Calculated properties

| crystal | symmetry | functional | result |
|---|---|---|---|
| Ti2ZrZn | P4mm | HSE | density of states within about 0.2 eV of the Fermi level 0.800 states/eV per atom; mean Fermi velocity 3.380 10⁵ m/s |
| PdWSi2 | P4/mmm, No. 123 | SG4 | density of states within about 0.2 eV of the Fermi level 0.513 states/eV per atom; mean Fermi velocity 4.130 10⁵ m/s; Drude plasma energy (mean over directions) 5.337 eV; Drude plasma energy (in the basal plane) 6.084 eV; Drude plasma energy (along c) 3.381 eV; resistivity times mean free path, ρλ (mean over directions) 11.62 10⁻¹⁶ Ω m² |